Within ωB97X-D3(BJ), gaseous Fe(CO)4(OH2) (name: aquatetracarbonyliron) is found to have a largest C-Fe-O angle of 180 degrees.